At the r²SCAN+rVV10 level, Sc₃Se₂Si in C2/c shows a density of 4.38 g/cm³, an energy above competing phases of -2 meV/atom, a cohesive energy of 5.38 eV/atom and a states at Fermi level of 0.31 per eV per atom. At the DFT (r2SCAN) level, Mg₃O₉Ru₂ in P-1 shows a density of 4.37 g/cm³, an energy above competing phases of 133 meV/atom and a cohesive energy of 4.79 eV/atom. At the r²SCAN+rVV10 level, Ag2BeSiSe4 in I-4 shows a density of 5.36 g/cm³, an energy above competing phases of 19 meV/atom and a cohesive energy of 3.70 eV/atom. According to DFT (r2SCAN), CaAgZn in C2/m has a density of 5.41 g/cm³, an energy above competing phases of 3 meV/atom, a cohesive energy of 2.44 eV/atom and a states at Fermi level of 0.54 per eV per atom. At the DFT (r2SCAN) level, Ba₃O₉W₂ in R-3c shows a density of 7.36 g/cm³, an energy above competing phases of 0 meV/atom and a cohesive energy of 6.32 eV/atom. According to DFT (r2SCAN), Ca₃CdO₄ in Cmmm has a density of 4.55 g/cm³ and an energy above competing phases of 1 meV/atom. At the r²SCAN+rVV10 level, As₃OSr₃Ta in Pnma shows a density of 5.15 g/cm³, an energy above competing phases of -66 meV/atom and a cohesive energy of 4.97 eV/atom. According to DFT (r2SCAN), chalcopyrite AgGaSe2 in I-42d has a density of 5.60 g/cm³, an energy above competing phases of -39 meV/atom and a cohesive energy of 3.23 eV/atom. Experiment gives AgGaSe2 (I-42d) a density of 5.7 g/cm³ (chalcopyrite, 298 K) and a cohesive energy of 3.651 eV per atom (mass spectrometry). According to DFT (r2SCAN), As₂BaCu₃ in C2/m has a density of 6.82 g/cm³, an energy above competing phases of 6 meV/atom, a cohesive energy of 3.76 eV/atom and a states at Fermi level of 0.33 per eV per atom. At the r²SCAN+rVV10 level, Bi₂O₂Se in I4/mmm shows a density of 9.58 g/cm³, an energy above competing phases of -70 meV/atom and a cohesive energy of 3.81 eV/atom. According to r²SCAN+rVV10, Li2ErCuBr6 in C2 has a density of 4.72 g/cm³ and an energy above competing phases of 35 meV/atom. At the r²SCAN+rVV10 level, Ca₃N in P6₃/mcm shows a density of 1.91 g/cm³, an energy above competing phases of 28 meV/atom, a cohesive energy of 3.53 eV/atom and a states at Fermi level of 0.46 per eV per atom. At the r²SCAN+U level, BaMnO₈V₂ in C2/c shows a density of 3.98 g/cm³ and an energy above competing phases of -3 meV/atom. At the DFT (r2SCAN) level, Fe8Co in I4/mmm shows a density of 8.01 g/cm³, an energy above competing phases of 2 meV/atom, a cohesive energy of 4.73 eV/atom and a states at Fermi level of 0.71 per eV per atom. According to DFT (r2SCAN), Ga₃O₂Sc₉ in P-3m1 has a density of 4.31 g/cm³, an energy above competing phases of 23 meV/atom, a cohesive energy of 4.86 eV/atom and a states at Fermi level of 0.51 per eV per atom. At the DFT (r2SCAN) level, LaPd₆Sn₄ in P-6m2 shows a density of 9.68 g/cm³, an energy above competing phases of 15 meV/atom, a cohesive energy of 4.44 eV/atom and a states at Fermi level of 0.52 per eV per atom. At the rev-vdW-DF2 level, BrSZr in Pmmn shows a density of 4.67 g/cm³, an energy above competing phases of -2 meV/atom and a states at Fermi level of 0.39 per eV per atom. According to r²SCAN+rVV10, AgHgO₂ in P2₁/c has a density of 9.62 g/cm³, an energy above competing phases of 19 meV/atom, a cohesive energy of 2.70 eV/atom and a states at Fermi level of 0.22 per eV per atom. According to r²SCAN+rVV10, O₆Sn₂Ti in P4₂/mnm has a density of 6.14 g/cm³, an energy above competing phases of 31 meV/atom and a cohesive energy of 5.61 eV/atom. At the DFT (r2SCAN) level, Se₇Sn₅ in P2₁/m shows a density of 4.82 g/cm³, an energy above competing phases of 25 meV/atom and a cohesive energy of 3.25 eV/atom. According to DFT (r2SCAN), Cl₆Li₂Th in P-31m has a density of 3.48 g/cm³, an energy above competing phases of 27 meV/atom and a cohesive energy of 4.17 eV/atom. According to DFT (r2SCAN), SiSrZn in P6₃/mmc has a density of 4.21 g/cm³, an energy above competing phases of -58 meV/atom, a cohesive energy of 3.16 eV/atom and a states at Fermi level of 0.17 per eV per atom. Experimentally, it has a density of 4.13 g/cm³ (Ni2In type, direct density measurement). At the DFT (r2SCAN) level, CoSe₄Zr₂ in C2/m shows a density of 6.23 g/cm³, an energy above competing phases of 86 meV/atom, a cohesive energy of 5.01 eV/atom and a states at Fermi level of 0.36 per eV per atom. At the DFT (r2SCAN) level, MgZn4Se5 in P3m1 shows a density of 4.82 g/cm³, an energy above competing phases of 14 meV/atom and a cohesive energy of 2.99 eV/atom. According to DFT (r2SCAN), Hf₄IrNi in I422 has a density of 14.23 g/cm³, an energy above competing phases of 44 meV/atom, a cohesive energy of 6.73 eV/atom and a states at Fermi level of 1.24 per eV per atom. At the DFT (r2SCAN) level, Ga₃Hf₂Ni in R-3m shows a density of 11.00 g/cm³, an energy above competing phases of 68 meV/atom, a cohesive energy of 4.84 eV/atom and a states at Fermi level of 0.28 per eV per atom. According to DFT (r2SCAN), B₆Co₃Lu₂ in Cmmm has a density of 8.92 g/cm³, an energy above competing phases of 36 meV/atom, a cohesive energy of 5.97 eV/atom and a states at Fermi level of 0.16 per eV per atom. According to r²SCAN+rVV10, Ag₃CdI₃ in C2/m has a density of 5.49 g/cm³, an energy above competing phases of 309 meV/atom and a cohesive energy of 2.24 eV/atom. At the r²SCAN+rVV10 level, Cu₆Pd₁₂Sb in R-3 shows a density of 11.10 g/cm³, an energy above competing phases of 33 meV/atom, a cohesive energy of 4.41 eV/atom and a states at Fermi level of 0.60 per eV per atom. At the DFT (r2SCAN) level, CN₃Ti₄ in Pm-3m shows a density of 5.30 g/cm³, an energy above competing phases of 5 meV/atom, a cohesive energy of 6.82 eV/atom and a states at Fermi level of 0.36 per eV per atom. At the DFT (r2SCAN) level, HfNSc₂ in P6₃/mmc shows a density of 6.73 g/cm³, an energy above competing phases of 93 meV/atom, a cohesive energy of 5.82 eV/atom and a states at Fermi level of 0.75 per eV per atom. According to DFT (r2SCAN), Co3Ge in P63/mmc has a density of 9.19 g/cm³, an energy above competing phases of 117 meV/atom, a cohesive energy of 4.43 eV/atom and a states at Fermi level of 0.82 per eV per atom.